Simulation summary

* AlMe3 adsorbed on α-cristobalite SiO2(101) with 4.9 OCH3 per nm², coverage 0.61 per nm², intact: CCSD(T)-corrected RPA+rSE//r2SCAN+rVV10 (remark: not checked against measurements; counts from the monomer, though the vapour can be largely dimers; at best metastable, as a reacted form is lower in r2SCAN+rVV10) adsorption energy, negative when adsorption is favourable -1.02 eV
* (3-aminopropyl)triethoxysilane adsorbed on hydroxylated monoclinic HfO2(-111), with 2.3 terminal OH and 2.3 bridging OH per nm², associative (non-dissociative) adsorption at 0.76 nm⁻²: rev-vdW-DF2//r2SCAN+rVV10 (remark: not checked against measurements; partly dissociated, with a bond stretched by over 18%; a bond of the surface opens) adsorption energy, negative when adsorption is favourable -2.34 eV
* 1,3-cyclohexadiene adsorbed on hydroxylated α-Al2O3(0001), with 15.3 bridging OH per nm², associative (non-dissociative) adsorption at 0.73 nm⁻²: r2SCAN+rVV10 (remark: not checked against measurements) adsorption energy, negative when adsorption is favourable -0.60 eV
* NHNH on O-precovered Ru(0001) (11.8 O/nm²), cell cross-section 1.02 nm^2: RPBE//rev-vdW-DF2 (remark: the same calculation in rev-vdW-DF2 missed its lab check on clean surfaces) surface binding energy of the adsorbate, E_b (negative if bound) -0.41 eV, adsorption energy difference from the bare surface (positive if weaker) 1.24 eV